Simulation summary

Pca2₁ Hf$_{0.5}$Zr$_{0.5}$O$_2$ with 6.25% Ca on cation sites, compensated by vacancies on 3.12% of O sites ((001) thin film, in-plane biaxial strain 0%, one Hf$_{15}$Zr$_{15}$Ca$_2$O$_{62}$ quasirandom supercell, homogeneous ferroelectric switching along the Pbcm path in which O²⁻ penetrates the cation planes) was studied in DFT (r2SCAN) (remark: not checked against measurements), where its energy barrier for polarization reversal equals 153.5 meV per formula unit, its ΔE(reversed − initial), same dopant site occupancy equals 1.3 meV per formula unit and its c-axis spontaneous polarization, half the polarization change on switching equals 65.0 μC cm⁻².
oxygen-deficient ferroelectric o-phase ZrO$_2$ (Pca2_1), uncompensated, O-site vacancy fraction 1.56% (biaxially strained (-2%) (001) film, Zr$_{32}$O$_{63}$ cell, single-domain reversal with the polar and non-polar spacer layers swapping roles) was studied in r2SCAN+rVV10 (remark: not checked against measurements), where its energy barrier for polarization reversal equals 43.8 meV per formula unit, its ΔE(reversed − initial), same dopant site occupancy equals 5.8 meV per formula unit and its c-axis spontaneous polarization, half the polarization change on switching equals 61.0 μC cm⁻².
Within DFT (r2SCAN), Ba- and W-codoped o-ZrO$_2$ (Pca2₁), Ba at 6.25% and W at 6.25% of the cation sublattice (at zero stress, one Zr$_{28}$Ba$_2$W$_2$O$_{64}$ SQS realization, spatially uniform switching, roles of polar and spacer layers exchanged) (remark: not checked against measurements) is found to have an energy barrier for polarization reversal of 9.7 meV per formula unit, a ΔE(reversed − initial), same dopant site occupancy of -6.0 meV per formula unit and a c-axis spontaneous polarization, half the polarization change on switching of 43.3 μC cm⁻².
Within HSE06 on r2SCAN+rVV10 geometries, wurtzite Zn$_{0.67}$Mg$_{0.33}$O alloyed with Ca at 4.17% of the cation sites (stress-free, one Zn$_{30}$Mg$_{16}$Ca$_2$O$_{48}$ SQS, homogeneous ferroelectric reversal along the path through the layered-hexagonal nonpolar reference) (remark: not checked against measurements) is found to have an energy barrier for polarization reversal of 64.9 meV per formula unit.
Within HSE06 on r2SCAN+rVV10 geometries, polar orthorhombic (Pca21) Hf0.75Zr0.25O2 with Sc on 6.25% of the cation sites and compensating vacancies on 1.56% of the O sites (stress-free, one quasi-random Hf23Zr7Sc2O63 cell, uniform polarization reversal with the polar and spacer layers swapping roles) (remark: not checked against measurements; may be too low, as this method's own top may lie elsewhere; another path to the same state is lower) is found to have an energy barrier for polarization reversal of 58.2 meV per formula unit.
polar orthorhombic (Pca21) HfO2 with Ba on 6.25% of the cation sites and Nb on 12.5% of the cation sites (stress-free, one quasi-random Hf26Nb4Ba2O64 cell, uniform polarization reversal with the polar and spacer layers swapping roles) was studied in DFT-LDA (remark: not checked against measurements), where its energy barrier for polarization reversal equals 104.5 meV per formula unit, its ΔE(reversed − initial), same dopant site occupancy equals -0.2 meV per formula unit and its c-axis spontaneous polarization, half the polarization change on switching equals 52.9 μC cm⁻².
Within HSE06 on r2SCAN+rVV10 geometries, polar orthorhombic (Pca21) HfO2 with Ba on 6.25% of the cation sites and compensating vacancies on 3.12% of the O sites ((111) film at +2% biaxial strain, one quasi-random Hf30Ba2O62 cell, lowest unconstrained path found for polarization reversal in 32 formula units) (remark: not checked against measurements) is found to have an energy barrier for polarization reversal of 52.1 meV per formula unit.
Within DFT (PBEsol), wurtzite-type AlN with zinc substituted on 16.7% and zirconium on 16.7% of the cation sites ((0001)-oriented film at 0% epitaxial strain, biaxial, one Al$_{32}$Zn$_8$Zr$_8$N$_{48}$ special quasirandom structure, uniform switching through the hexagonal layered (h-BN-type) phase) (remark: not checked against measurements) is found to have an energy barrier for polarization reversal of 277.3 meV per formula unit, a ΔE(reversed − initial), same dopant site occupancy of -7.9 meV per formula unit and a c-axis spontaneous polarization, half the polarization change on switching of 117.8 μC cm⁻².
Pca2₁ Hf$_{0.5}$Zr$_{0.5}$O$_2$ with 12.5% Tm on cation sites, compensated by vacancies on 3.12% of O sites (zero stress, single Hf$_{14}$Zr$_{14}$Tm$_4$O$_{62}$ SQS, homogeneous polarization switching via Pbcm, O ions crossing the cation planes) was studied in HSE06 on r2SCAN+rVV10 geometries (remark: not checked against measurements), where its energy barrier for polarization reversal equals 192.1 meV per formula unit.
polar orthorhombic (Pca21) ZrO2 with Zn on 3.12% of the cation sites and Mo on 3.12% of the cation sites (stress-free, one quasi-random Zr30ZnMoO64 cell, uniform polarization reversal with the polar and spacer layers swapping roles) was studied in DFT (PBEsol) (remark: not checked against measurements; another path to the same state is lower), where its energy barrier for polarization reversal equals 86.6 meV per formula unit.
Within r2SCAN+rVV10, wurtzite-type AlN with boron substituted on 4.17% and lanthanum on 4.17% of the cation sites (stress-free, one Al$_{44}$B$_2$La$_2$N$_{48}$ SQS, homogeneous ferroelectric reversal along the path through the layered-hexagonal nonpolar reference) (remark: not checked against measurements) is found to have an energy barrier for polarization reversal of 300.7 meV per formula unit, a ΔE(reversed − initial), same dopant site occupancy of -9.9 meV per formula unit and a c-axis spontaneous polarization, half the polarization change on switching of 134.0 μC cm⁻².
Within DFT (r2SCAN), wurtzite-type AlN containing 2.08 at.% substitutional phosphorus on an anion basis (stress-free Al$_{48}$PN$_{47}$ supercell, coherent polarization reversal via the layered hexagonal structure) (remark: not checked against measurements) is found to have an energy barrier for polarization reversal of 254.4 meV per formula unit, a ΔE(reversed − initial), same dopant site occupancy of 0.0 meV per formula unit and a c-axis spontaneous polarization, half the polarization change on switching of 133.3 μC cm⁻².